DFT results

## CrB-type scandium monosilicide
DFT-PBEsol results
B0: 109 GPa

## LiMgCuAl (I-4m2), (100) surface
DFT-r2SCAN results
surface energy γ: 0.99 J/m2

## Cd2Ni (Fd-3m, cubic)
DFT-r2SCAN results
magnetic moment per atom: 0.00 μB/atom

## (510)-oriented Mg4CuO5 surface (Pnnm, orthorhombic)
DFT-r2SCAN results
surface energy γ: 0.98 J/m2

## TcAlN2 (P-4m2, tetragonal)
DFT-r2SCAN results
shear modulus: 77 GPa
Young's modulus E: 208 GPa

## (11-3)-oriented GaNi3B2 surface (C2/m, monoclinic), slab: large
DFT-r2SCAN results
r²SCAN adsorption energy of CH3: 0.11 eV

## Pd2GaSi (P21), (110) surface
DFT-r2SCAN results
surface energy γ: 0.96 J/m2

## CaSi4O9 (C2)
DFT-r2SCAN results
crystal density: 2.50 g/cm3
decomposition energy (negative if stable): 61 meV/atom
energy of cohesion: 6.36 eV/atom

## Al6CuNiCo2 (P3m1, trigonal)
DFT-r2SCAN results
crystal density: 4.89 g/cm3
decomposition energy (negative if stable): 30 meV/atom
energy of cohesion: 4.40 eV/atom
electronic density of states at the Fermi level N(EF): 0.37 per eV per atom

## AlGa2BaLiN4 (I4/m, tetragonal)
PBEsol, at the ground state's structure results
estimated energy separation from the Ce³⁺ 5d state to the conduction band minimum: 0.64 eV

## Hf12N13 (I4/m, tetragonal)
DFT-r2SCAN results
crystal density: 12.95 g/cm3
decomposition energy (negative if stable): 14 meV/atom
energy of cohesion: 7.44 eV/atom
electronic density of states at the Fermi level N(EF): 0.23 per eV per atom

## NiLaO3 (R-3c, rhombohedral)
r2SCAN+U results
maximum atomic magnetic moment μ_max: 1.19 μ_B
Js: 0.20 T
Fermi-level spin polarization magnitude: 100 %
ferromagnetic stabilization energy relative to the lowest competing magnetic order: 35.4 meV per magnetic atom